Calculated properties

otherwise Br-covered Si(001)-2×1, reaction PH3(g) → PH2* + H* (dissociative adsorption) at the two atoms of one dimer (bare Si and bare Si), 2.36 nm² cell by transition-state theory on HSE06-D3(BJ)//r2SCAN+rVV10 with a CCSD(T) cluster correction (remark: r2SCAN+rVV10 missed its lab check on barriers) → common logarithm of the barrier-crossing frequency per free site, in s⁻¹, from the gas at 1 Torr and 800 °C 4.6, common logarithm of the barrier-crossing frequency per free site, in s⁻¹, from the gas at 1 Torr and 1000 °C 4.3, log10 of the rate constant in s⁻¹ from the adsorbed state at 400 °C 6.6, log10 of the rate constant in s⁻¹ from the adsorbed state at 600 °C 8.0, log10 of the rate constant in s⁻¹ from the adsorbed state at 800 °C 8.9, log10 of the rate constant in s⁻¹ from the adsorbed state at 1000 °C 9.5